Computed values

- H4GeNCl3 [R3]: rVV10 (remark: doubtful: it relaxed to a cell whose proportions differ from the given one's by over 8%) mean atomic volume 17.2 Å^3/atom
- Sc2HfMn [P4/mmm]: r2SCAN meta-GGA (remark: doubtful: it relaxed to a cell whose proportions differ from the given one's by over 8%) mean atomic volume 21.5 Å^3/atom
- Mn4GaAl [Cmmm], under biaxial strain of -3.6% in the (001) plane: r2SCAN+rVV10 mean atomic volume 10.7 Å^3/atom
- Sr2IrRhIn4 [Amm2]: r2SCAN meta-GGA mean atomic volume 24.2 Å^3/atom
- Ca3Hf2O7 [I4/mmm]: r2SCAN meta-GGA mean atomic volume 13.9 Å^3/atom
- Cs4TlBr5 [I4]: HSE06 hybrid DFT mean atomic volume 47.6 Å^3/atom
- Pd9AlIn2 [Immm]: r2SCAN meta-GGA mean atomic volume 15.5 Å^3/atom
- Zr2Nb2CoIrSi4 [C222]: HSE12s (remark: doubtful) mean atomic volume 16.4 Å^3/atom